Computed values

When ZnO (wurtzite), Na content 25% and Ga content 25% of cation sites (σ = 0, Zn24Na12Ga12O48 SQS (one configuration), lowest path found for P reversal of 48 f.u., no constraint on the path) is calculated with r2SCAN+rVV10 (remark: not checked against measurements), the switching barrier is 35.1 meV per formula unit. When the etch step (*Ge)2(*GeH)SiH + H(g) → (*Ge)(*GeH)SiH2 + *Ge• (H• breaking the Si-Ge back bond, from the Si side; Ge in place of three of the site's Si neighbours) on (2×1)-reconstructed Si(100) carrying one H on every dimer atom (cell area 1.18 nm²) is calculated with HSE06-D3(BJ)//r2SCAN+rVV10 with a CCSD(T) cluster correction (remark: not checked against measurements), the reaction energy (from the separated reactants to the product) is -1.06 eV. We ran transition-state theory on ωB97M-V//r2SCAN+rVV10 on (cyclopentadienyl)trimethoxohafnium adsorbed on methylated a-SiO2 (SiOCH model) with 2.8 Si-CH3 and 1.4 OH per nm² (supercell area of 1.45 nm²) (remark: not checked against measurements; one patch of a glass that a learned potential made; the slab may have a lower form) and found that its Arrhenius activation energy of molecular desorption (250 °C) is 1.10 eV, its log10 of the rate constant of molecular desorption in s⁻¹ (150 °C) is 8.5, its log10 of the rate constant of molecular desorption in s⁻¹ (250 °C) is 11.1 and its log10 of the rate constant of molecular desorption in s⁻¹ (350 °C) is 12.7. When one HCl molecule in hydrogenated a-SiC containing 42 atom % H (Si40C44H60 supercell) is calculated with rev-vdW-DF2 on r2SCAN+rVV10 geometries (remark: not checked against measurements; the glass is a bond-switching model; for the intact gas, which may also react with the glass), the solution energy at the lowest site (from the free gas, negative if bound, median over 5 cells) is -0.18 eV. When a Ga atom (bonded to 4 O; 3.33 Å from the defect) at interstitial H (charge -1; as H on metal; nearest metals In at 1.8 Å, Ga at 2.7 Å, In at 2.9 Å, Ga at 3.3 Å and Ga at 3.7 Å) in amorphous In-Ga-Zn oxide (In:Ga:Zn = 2:2:1) is calculated with r²SCAN (remark: not checked against measurements; a learned potential made the glass; usually not the lowest form at this charge; includes a lasting rearrangement of the glass; without the cell's charged background, about 0.2 eV higher per unit of positive charge; with the core hole its sign may differ), the initial-state Ga 1s binding-energy shift (relative to its element's mean in the defect-free film) is 0.09 eV and the initial-state Ga 1s binding-energy shift (relative to the same atom without the defect) is 0.01 eV. We ran r2SCAN on r2SCAN+rVV10 geometries on a Ta atom (in Cl4Ta; bonded to 4 Cl, and to 3 Ir of the surface) of the adsorbed product of the step TaCl5 → TaCl4* + Cl* on uncovered (111) face of iridium (adsorbate coverage of 0.98 per nm²) (remark: the product may have lower forms) and found that its Bader charge of Ta (ground state) is 2.08 e, its Bader charge of Ta (with the core hole, counting its charge) is 1.60 e and its adsorbate's gain of Bader electrons with the core hole (which overstates the charge transfer) is 1.24. We ran ωB97M-V//r2SCAN+rVV10 on the reaction O-H* + O-HfI3* → (O)2HfI2* + HI (later ligand exchange; following O-H* + HfI4 → O-HfI3* + HI; the grafted Hf is bonded to two O and one OH of the surface) on hydroxylated (-111) surface of monoclinic HfO2, bearing 2.3 terminal and 2.3 bridging OH groups per square nanometre (surface supercell of 1.31 nm²) (remark: r2SCAN+rVV10 missed its lab check on barriers) and found that its activation barrier is 1.43 eV, its reverse barrier (from the adsorbed products) is 0.24 eV and its overall barrier (largest rise from any state to a later one, desorption included) is 2.07 eV. We ran rev-vdW-DF2 on CpH adsorbed on Al-terminated θ-CuAl2(001) and found that its shortest bond from adsorbate C to surface Al is 2.06 Å and its longest C-C bond length within the adsorbate is 1.54 Å. We ran ωB97M-V//ωB97X-D3(BJ) on the gas-phase dissociation ReO3(OMe) → ReO2(OMe) + O (remark: not checked against measurements) and found that its bond dissociation energy at 0 K is 5.62 eV. When P_N–V_N in wurtzite GaN (P63mc) (in the q = +3 charge state) is calculated with r²SCAN, the Bader charge of Ga (one atom 1.6 Å from the defect's centre) is 1.26 e, the Bader charge of Ga (one atom 2.4 Å from the defect's centre) is 1.48 e, the Bader charge of Ga (mean over 2 atoms 2.8 Å from the defect's centre) is 1.50 e, the Bader charge of N (one atom 2.9 Å from the defect's centre) is -1.58 e, the Bader charge of Ga (mean over 2 atoms 3.4 Å from the defect's centre) is 1.46 e and the Bader charge of N (mean over 2 atoms 3.5 Å from the defect's centre) is -1.58 e. When MoNiP2 (P63/mmc) (r2SCAN structure) is calculated with r2SCAN with spin–orbit coupling + Boltzmann transport with a constant relaxation time (remark: the same calculation in r2SCAN missed its lab check on Hall coefficients for a constant mean free path; the mean Hall coefficient's sign depends on the scattering that is assumed), the ordinary weak-field Hall coefficient at 295 K (negative if electron-like) (field along a) is 5.15 ×10⁻¹⁰ m³/C, the ordinary weak-field Hall coefficient at 295 K (negative if electron-like) (field along c) is -7.28 ×10⁻¹⁰ m³/C and the ordinary weak-field Hall coefficient at 295 K (negative if electron-like) (averaged over directions) is 1.01 ×10⁻¹⁰ m³/C. When an isolated pair of neutral Cs and Pt atoms (lowest electronic state found, spin-unrestricted) is calculated with scalar-relativistic LDA (remark: unlike r2SCAN's), the net number of unpaired spins (0.4 Å apart) is 1. When SiCl2CH3(ads) → CH3(ads) + SiCl2(ads) on Ru(0001) is calculated with harmonic transition-state theory on rev-vdW-DF2 (remark: this method missed its lab check on barriers), the log10 of the forward rate constant in s⁻¹ (200 °C) is 5.0, the log10 of the forward rate constant in s⁻¹ (300 °C) is 6.3, the log10 of the forward rate constant in s⁻¹ (400 °C) is 7.2 and the log10 of the backward rate constant in s⁻¹ (300 °C, per site at unit coverages) is 5.2. When the point defect Re_C in 3C-SiC (F-43m) (using elemental reference phases for the atomic chemical potentials) is calculated with rev-vdW-DF2 with HSE06 band edges (remark: not converged with the cell's size; not checked against measurements), the formation energy with Fermi level in mid gap is 7.42 eV and the most stable charge with Fermi level in mid gap is 1 e. We ran r2SCAN-D4//PBE0-D3(BJ) on the gas-phase reaction Al(OH) → Al + OH (remark: not checked against measurements) and found that its bond dissociation enthalpy at 298 K is 532.1 kJ/mol. We ran r2SCAN+rVV10 on wurtzite ZnO alloyed with Mg at 66.7% of the cation sites ((0001) film, in-plane biaxial strain +2%, a single quasi-random Mg32Zn16O48 configuration) and found that its density is 3.798 g/cm³, its effective polar phonon frequency (perpendicular to c) is 477 cm-1 and its effective polar phonon frequency (along c) is 389 cm-1. We ran ωB97M-V//ωB97X-D3(BJ) on gaseous VS (name: vanadium monosulfide) (remark: not checked against measurements; spin-contaminated) and found that its vertical ionization energy is 7.57 eV, its adiabatic ionization energy is 7.55 eV and its vertical electron affinity is 1.30 eV. When a Zn atom (bonded to 4 O at 1.89 to 2.06 Å) in amorphous InGaZnO4 of low density (4.75 g/cm³) (defect-free, quenched sample 3) is calculated with r2SCAN with semicore states (remark: such values missed their lab check; a learned potential made the glass), the quadrupole coupling C_Q of ⁶⁷Zn is 27.0 MHz. We ran PBEsol on TaN with an amorphous structure (liquid-quenched) (remark: a learned potential made the glass) and found that its typical distance from N to the nearest N is 2.66 Å, its typical distance from N to the nearest Ta is 2.04 Å and its typical distance from Ta to the nearest Ta is 2.84 Å. When a Zn atom (bonded to 4 O; 3.66 Å from the defect) at an O vacancy (charge 0; the missing O was bonded to 3 In and 1 Zn; nearest metals Zn at 1.6 Å, In at 1.9 Å, In at 2.5 Å, In at 2.9 Å and In at 3.1 Å) in amorphous multicomponent oxide with In, Ga and Zn cations in a mole ratio of 3:1:2 is calculated with LAK on r2SCAN geometries (remark: such values missed their lab check; a learned potential made the glass; it may ionize in a larger cell), the quadrupole coupling C_Q of ⁶⁷Zn is 31.4 MHz. When an isolated pair of neutral Ne and Si atoms (lowest electronic state found, head-on collision, by centre-of-mass energy) is calculated with scalar-relativistic MP2 (remark: not checked against measurements), the distance of closest approach (at 1000 eV) is 0.3416 Å and the distance of closest approach (at 3000 eV) is 0.2087 Å. When an O atom (neighbours Ga at 1.87 Å (which has 4 O), Zn at 1.93 Å (4 O), In at 2.06 Å (3 O); 3.46 Å from the defect) at an O vacancy (charge +1; the missing O was bonded to 1 In, 1 Ga and 2 Zn; nearest metals In at 1.8 Å, Zn at 2.4 Å, Zn at 2.4 Å, Ga at 2.7 Å and Zn at 3.4 Å) in amorphous multicomponent oxide with In, Ga and Zn cations in a mole ratio of 1:1:2 is calculated with LAK on r2SCAN geometries (remark: not checked against measurements; a learned potential made the glass; this form is never the stable one in HSE06), the isotropic ¹⁷O hyperfine coupling is -35.5 MHz, the principal ¹⁷O hyperfine value (smallest in size) is -24.1 MHz, the principal ¹⁷O hyperfine value (middle in size) is -24.5 MHz and the principal ¹⁷O hyperfine value (largest in size) is -58.0 MHz. When the wet-etch reaction in which HF in water breaks the Si-Si bond of silicon modeled as a Si(SiH3)2(OH)-SiH3 cluster (extra explicit waters: 6, etchant: 1 M, mechanism: associative) is calculated with LC-ωPBE-D3(BJ)/SMD//B3LYP-D4 (remark: this method missed its lab check; the change with temperature is unreliable), the log10 of the Eyring rate per bond in s⁻¹ (80 °C, 1 mol/L of etchant) is -5.8. When the Al adatom on the Al/Ru-terminated (112) surface of Os2Al3-type Ru2Al3 (non-reconstructed surface, lowest-γ termination) is calculated with RPBE + transition-state theory with r2SCAN vibrations (remark: the same calculation in r2SCAN missed its lab check on pure metals' adatoms; a lower path may exist; this ideal face wouldn't be stable in equilibrium; uses lower magnetic states in which it wasn't relaxed), the log10 of the defect's own diffusion coefficient in cm²/s at 300 °C (across [-110]) is -13.2.